DFT results

compound; space group; case; functional; theoretical Eg [eV]
Au4Ag2Cd3; C2/m, monoclinic; -; HSE06; 0.00
Ti2Pd2Co2ZnAl; P-4m2, tetragonal; -; r2SCAN+rVV10; 0.00
Ag2MnSeO6; R3; on the lattice of Ag2MnTeO6; PBEsol+DMFT; 1.09
Hf3Co2NiSi3; P3m1, trigonal; -; LDA; 0.00